Simulation summary

alpha-quartz SiO₂, vacancy–P defect pair (V_Si–P_Si), charge 0, spin 1/2, about C1 symmetry, nucleus: O with 2 Si at 1.67 Å, part of the defect, 2.86 Å from the atom with the most spin
functional: HSE06
¹⁷O Fermi contact term: 0.64 MHz
electron–nuclear dipolar coupling constant T for ¹⁷O (A∥ = A_iso + 2T): -0.34 MHz
e²qQ/h for ¹⁷O: -7.93 MHz
nuclear quadrupole coupling asymmetry η: 0.00
Voronoi spin population of the atom: -0.001 electrons

monoclinic HfO₂ [P2₁/c], W interstitial, charge +1, spin 1/2, about C1 symmetry, nucleus: O with 3 Hf at 2.03 to 2.12 Å, 2.93 Å from the atom with the most spin
functional: r²SCAN on HSE06 geometries
remark: in a test radical the isotropic part was over 25% off the all-electron value
¹⁷O Fermi contact term: -22.9 MHz
electron–nuclear dipolar coupling constant T for ¹⁷O (A∥ = A_iso + 2T): -4.29 MHz